Simulation summary

Ga dangling bond (backed by three N) with added SH near the interface of Al2O3 on Al0.25Ga0.75N(0001), 0.8 Å from the Al<sub>2</sub>O<sub>3</sub>/Ga-face Al<sub>0.25</sub>Ga<sub>0.75</sub>N(0001) interface (interface 1), on the Al<sub>0.25</sub>Ga<sub>0.75</sub>N side by HSE06 (remark: one site in one model; the site was built around H, so may be tight; a lower structure may be missing; the passivant also bonds to other atoms; the passivant doesn't stay bonded at the defect; the defect moves or rebonds away from this site; a nearby site is lower; a lower state of another sort isn't counted; its depth differs with its charge; not checked against measurements) => binding energy (positive if bound) relative to a free SH radical, charge +1 before and after 0.14 eV
tetragonal Al<sub>3</sub>Hf in I4/mmm, tetragonal, D0_22-ordered, no deviation from stoichiometry by r²SCAN + transition-state theory with r²SCAN vibrations (remark: this method missed its lab check on diffusion in compounds; a lower path may exist) => E<sub>a</sub> of the formula-unit net-transport diffusivity (not tracer) at 300 °C, ∥ c 4.58 eV, log10 D<sub>c</sub> of whole formula units (D<sub>c</sub> in cm²/s, net transport along c, not tracer) at 100 °C -61.8, log10 D<sub>c</sub> of whole formula units (D<sub>c</sub> in cm²/s, net transport along c, not tracer) at 300 °C -40.2, log10 D<sub>c</sub> of whole formula units (D<sub>c</sub> in cm²/s, net transport along c, not tracer) at 400 °C -34.2, D<sub>0</sub> for net transport of whole formula units (not tracer), ∥ c 1 cm²/s, ΔV* of the net-transport diffusivity of whole formula units (not tracer), along c 0.85 atomic volumes
clean NiAl(110) surface, ordered monolayer of the thiol C6HF5S (R-SH → RS* + ½ H2, R = pentafluorophenyl), 2-molecule cell, 3.46 molecules/nm² by rev-vdW-DF2 (remark: this kind of calculation missed its lab check; such tilts were far too large) => average chain tilt angle with respect to the surface normal 38.5 deg
bare TaC(100), etch step CCl4(g) → CCl3 (on 2 Ta) + Cl (on 1 Ta), where the CCl3 is held only through its Cl, with no bond from its C to the surface (CCl4 breaking its C-Cl bond), 1.29 nm² cell by r²SCAN+rVV10 (remark: not checked against measurements; a far lower form of the product probably exists) => product energy with respect to the separated reactants -2.83 eV
gaseous AlMe(AsH3), name: (arsine)(methyl)aluminium by G0W0@ωB97X-D3(BJ)//ωB97X-D3(BJ) (remark: not checked against measurements) => binding energy of occupied level 2, counted from the highest, with levels of like energy grouped 10.3 eV, binding energy of occupied level 3, counted from the highest, with levels of like energy grouped 12.3 eV, binding energy of occupied level 4, counted from the highest, with levels of like energy grouped 13.3 eV, binding energy of occupied level 5, counted from the highest, with levels of like energy grouped 13.8 eV, binding energy of occupied level 6, counted from the highest, with levels of like energy grouped 21.2 eV, binding energy of occupied level 7, counted from the highest, with levels of like energy grouped 21.4 eV
wurtzite AlN, beryllium on the aluminum site neighboring beryllium on the aluminum site, charge -1, spin 1/2, about Cs symmetry, nucleus: Be with 3 N at 1.71 to 1.73 Å, part of the defect, 2.6 Å from the atom with the most spin by HSE06 => A<sub>iso</sub>(⁹Be) 1.54 MHz, dipolar hyperfine coupling constant T of ⁹Be (A∥ = a<sub>iso</sub> + 2T) -0.67 MHz, ⁹Be quadrupole coupling constant 2.01 MHz, electric field gradient asymmetry parameter 0.09, site spin magnetisation (Voronoi-cell integration) 0.013 electrons, net s-electron spin within the atom's projector augmented-wave sphere -0.001 electrons
reaction Ti(CH3CH(CH3)O)* + H* → Ti* + CH3CH(CH3)OH* on Si/Ti-terminated C54-TiSi2(131) (axes a < b < c) by harmonic transition-state theory on RPBE//rev-vdW-DF2 (remark: the saddle is only one stage's, and another may be higher; DFT didn't follow the whole path) => log10 of the forward rate constant in s⁻¹ at 200 °C, per site at unit coverages -8.4, log10 of the forward rate constant in s⁻¹ at 300 °C, per site at unit coverages -4.6, log10 of the forward rate constant in s⁻¹ at 400 °C, per site at unit coverages -1.8, 300 °C reverse rate constant per site at unit coverages, log10(k/s⁻¹) 5.9
interstitial oxygen near the interface between amorphous HfO<sub>2</sub> and the underlying amorphous InGa<sub>3</sub>Zn<sub>2</sub>O<sub>8</sub>, depth 1.0 Å in a-InGa<sub>3</sub>Zn<sub>2</sub>O<sub>8</sub> from interface 2, q = +2: 1 Hf, 1 In and 2 O neighbours, q = -2: 2 Hf and 1 In neighbours by HSE06 (remark: one site in one model; shallow levels aren't counted; the defect moves or rebonds away from this site) => preferred charge state for a Fermi level at the valence band top of amorphous InGa<sub>3</sub>Zn<sub>2</sub>O<sub>8</sub> 2 e, charge state of lowest formation energy at the conduction band minimum of amorphous InGa<sub>3</sub>Zn<sub>2</sub>O<sub>8</sub> -2 e